DFT results

## SiH2(NEt2)2 adsorbed on a free monolayer of MoS2, with one top S in 16 missing, not dissociated, surface concentration 0.72E14 cm-2
rev-vdW-DF2//r²SCAN+rVV10 results
remark: not checked against measurements; the gap nearly closes, so it's sensitive to the cell and method
adsorption energy (negative if bound): -0.74 eV

## the gas-phase ligand exchange Pt(CH2CHCH2)2 + Zn(C2H5)2 → Pt(CH2CHCH2)(C2H5) + Zn(CH2CHCH2)(C2H5)
r²SCAN-D4//ωB97X-D3(BJ) results
remark: not checked against measurements
reaction enthalpy at 298 K: 94.7 kJ/mol

## wurtzite GaN in P63mc, Cu on Ga's site, in its lowest form at each charge
HSE06 results
remark: not checked against measurements
lowest principal value of the elastic dipole (positive if it expands the crystal) (charge +1, Fermi level at the valence band top): -0.5 eV
middle principal value of the elastic dipole (positive if it expands the crystal) (charge +1, Fermi level at the valence band top): 1.7 eV
highest principal value of the elastic dipole (positive if it expands the crystal) (charge +1, Fermi level at the valence band top): 1.7 eV

## CH3(a) → CH2(a) + H(a) on the Mo(111) facet
harmonic transition-state theory on RPBE//rev-vdW-DF2 results
log10 of the forward rate constant in s⁻¹ (200 °C): 6.0
log10 of the forward rate constant in s⁻¹ (300 °C): 7.2
log10 of the forward rate constant in s⁻¹ (400 °C): 8.0
log10 of the backward rate constant in s⁻¹ (300 °C, per site at unit coverages): 5.5

## hydrolytic cleavage of the silicon–oxygen bond of the SiO2 model compound Si(OSiH3)(OH)F-OSiH3 by H3O⁺ in aqueous acid, 3 additional explicit water molecules, 1 M etchant, associative mechanism
PBE0-D3(BJ)/SMD//B3LYP-D4 results
remark: this method missed its lab check; probably too high, as the hydronium must stay beside the bond
Gibbs energy of the reactant complex relative to the separated reactants (25 °C): 34.2 kJ/mol
Gibbs energy of the first transition state relative to the separated reactants (Si-O forms, 25 °C): 67.5 kJ/mol
Gibbs energy of the first intermediate relative to the separated reactants (adduct, 25 °C): 69.0 kJ/mol
Gibbs energy of the second transition state relative to the separated reactants (2 H transfers, 25 °C): 80.8 kJ/mol
Gibbs energy of the second intermediate relative to the separated reactants (adduct, 25 °C): 78.4 kJ/mol
Gibbs energy of the third transition state relative to the separated reactants (Si-O breaks, 25 °C): 81.1 kJ/mol

## the aqueous cleavage of the Ga-O bond of Ga(OH)2(H2O)-OSn(OH)3 (a cluster model of an oxide of In, Ga, Zn or Sn, such as IGZO or ITO) by H2O2 (keeping its O-O bond), 3 further explicit waters, etchant at 1 mol/L, a path on which the metal first binds the new group
ωB97M-V/SMD//B3LYP-D4 results
remark: this method missed its lab check; includes the metal's uptake of water; the metal may hold too few waters; forms with a further bridge, which can be much lower, were left out
electronic energy of the reactant complex relative to the separated reactants: -123.8 kJ/mol
electronic energy of the first transition state relative to the separated reactants (Ga-O forms and H transfer): -95.8 kJ/mol
electronic energy of the intermediate relative to the separated reactants (with the bond whole and a new group other than water on the metal): -136.7 kJ/mol
electronic energy of the second transition state relative to the separated reactants (Ga-O breaks): -77.9 kJ/mol
electronic energy of the product complex relative to the separated reactants: -96.4 kJ/mol

## CoCp(CO)2 adsorbed on bare Si0.5Ge0.5(100), with buckled dimers (p(2×2)), coverage 0.82 per nm², intact
r²SCAN+rVV10 results
remark: partly dissociated, with a bond stretched by over 18%; one random arrangement of the alloy
net Bader charge on the adsorbate: -0.60 e
vacuum level shift on adsorption: -0.58 eV

## CF2 adsorbed on Si(111), with one H on each top Si atom, coverage 0.87 per nm², intact
RPA+rSE@PBEsol//r²SCAN+rVV10 results
remark: not checked against measurements; at best metastable, as a reacted form is lower in r2SCAN+rVV10
adsorption energy (negative if bound): -0.10 eV

## clean (110) face of TiO2 in the rutile structure, Cl atom (bonded to Ti of the surface) of the adsorbed product of the step HfCl4 → HfCl3* + Cl*, adsorbed at an areal density of 0.87/nm²
r²SCAN+rVV10 results
remark: the product may have lower forms
bond length Cl-Ti (to the surface): 2.21 Å
height above the adsorbate-free surface's top heavy atom: 1.3 Å

## lutetium-doped tetragonal Hf0.5Zr0.5O2 (space group P42/nmc) with Lu on 6.25% of its cation sites and compensating vacancies on 1.56% of its O sites, fully relaxed, single Hf15Zr15Lu2O63 SQS
r2SCAN results
remark: the same calculation in r2SCAN+rVV10 missed its lab check
energy relative to the polar Pca21 phase: 29.8 meV per formula unit

## B out-diffusion at the Al/Sc-terminated Al3Sc(111) surface, 1.1 B/nm², most stable site at 2.15–4.3 Å depth → most stable site at depth ≤ 2.15 Å
rev-vdW-DF2 results
remark: not checked against measurements; a host atom moved far off its site
overall barrier (without zero-point energy): 1.31 eV
zero-point correction to the barrier: 0.01 eV
rate prefactor (300 °C): 3.9e+12 s⁻¹

## hydroxylated m-ZrO2(-111) at a bridging OH coverage of 4.5 nm⁻², O atom (in C4H10O3P; bonded to P, and to Zr of the surface) of reacted BuPO3H2 (split into C4H10O3P (on Zr) and H (on O)), adsorbed at an areal density of 0.75/nm²
HSE06 ΔSCF on r²SCAN+rVV10 geometries results
remark: not checked against measurements; other products may be lower
core-level O 1s binding-energy shift (relative to O bonded to P in gaseous BuPO3H2): -0.73 eV

## CH3N(CH3)CH2C(CH3)O adsorbed on Ni/Si-terminated NiSi(010) (axes b < a < c)
r²SCAN+rVV10//rev-vdW-DF2 results
remark: the same calculation in rev-vdW-DF2 missed its lab check on binding energies
harmonic free energy of adsorption at 10 Pa (200 °C): -1.72 eV
harmonic free energy of adsorption at 10 Pa (300 °C): -1.39 eV
harmonic free energy of adsorption at 10 Pa (400 °C): -1.05 eV

## HCN_ads on cobalt (0001)
detailed balance with unit sticking on rev-vdW-DF2 results
remark: this method missed its lab check on binding energies
log10 of the desorption rate constant in s⁻¹ (200 °C): -3.1
log10 of the desorption rate constant in s⁻¹ (300 °C): 0.4
log10 of the desorption rate constant in s⁻¹ (400 °C): 2.8

## an O vacancy holding one H in amorphous In2O3, mean over 8 sites with 3 In around the site, Fermi level at the conduction band minimum, against ½O2 and ½H2
HSE06 results
remark: a learned potential made the glass; not checked against measurements
formation energy (charge +1): 2.24 eV

## substitutional O2 on the N site in a freestanding h-BN monolayer
r²SCAN+rVV10 results
remark: a lower bound, as the guest's own compounds aren't counted; not checked against measurements
formation energy when neutral (B-rich, with O from O2 gas): -4.14 eV
formation energy when neutral (N-rich, with O from O2 gas): -1.45 eV

## MoPt2-type VNi2
r2SCAN results
remark: not checked against measurements
ballistic conductance per area (across the (111) plane): 1.33 ×10¹⁵ S/m²
ballistic conductance per area (mean over all planes): 1.10 ×10¹⁵ S/m²

## CuAl2 (copper dialuminide) in I4/mcm, #140, off-center substitutional C at the Al site
LAK + defect scattering theory results
remark: not checked against measurements
residual resistivity in the dilute limit (averaged over directions): 11.3 μΩ cm per at.%

## low-cristobalite SiO2(101) (single-silanol coverage: 4.9 nm⁻²), band of the Hf-N stretch of N bonded to two C and Hf (mixed with the rock of CH3 bonded to N; the 2nd highest in wavenumber of 3 such; one mode per cell) at the reacting site after the step O-H* + Hf(NEtMe)4 → O-Hf(NEtMe)3* + HNEtMe, in-plane cell area of 1.6 nm²
r²SCAN+rVV10 results
remark: the product may have lower forms
mean length of the stretching bonds: 2.038 Å
Cartesian force constant between the bond's two atoms (along the bond): 17.3 eV/Å²
share of the named motion in the band: 37 %

## SiI3OC(CH3)(CHC(CH3)(O))* → acac* + SiI3* on the Si-terminated CoSi2(111) surface, acac: acetylacetonate
r²SCAN+rVV10//rev-vdW-DF2 results
remark: not checked against measurements; a lower, chelated state may have been missed
reaction energy (each species adsorbed separately): -0.64 eV

## (111) surface of TiN with a full oxygen overlayer where the next nitrogen layer would lie and hydrogen on every third oxygen atom, C atom (in C5H14AlO; bonded to 3 H and C; one of 2 alike) of reacted AlMe2(OiPr) (turned into C5H14AlO (with H from the slab, on O)), adsorbed at an areal density of 1.08/nm²
RPBE ΔSCF on r²SCAN+rVV10 geometries results
remark: its lab check passed, but had no case like this; an idealized termination; other products may be lower; the hole is probably overscreened in this small cell
core-level C 1s binding energy (from the Fermi level, calibrated to one measured line): 285.82 eV

## gaseous AlCl2(NEt2), name: dichloro(diethylamido)aluminium
ωB97X-D3(BJ) results
Al-Cl distance (center to ligand): 2.084 Å
Al-N distance: 1.750 Å
Cl-Al-Cl angle: 119 degrees
smallest Cl-Al-N angle: 120 degrees
largest Cl-Al-N angle: 121 degrees

## gas-phase dissociation i-C3F7 → CF3CF + CF3, parent molecule: heptafluoroisopropyl radical
ωB97M-V//ωB97X-D3(BJ) results
remark: not checked against measurements
bond dissociation energy at 0 K: 3.73 eV

## gas-phase ion-pair formation e⁻ + Ga(CH2tBu)Cl2 → GaCl2⁻ + CH2tBu⁺ (rearranged) + e⁻
B2GP-PLYP-D3(BJ)//ωB97X-D3(BJ) results
remark: not checked against measurements
thermochemical threshold energy at 0 K: 6.59 eV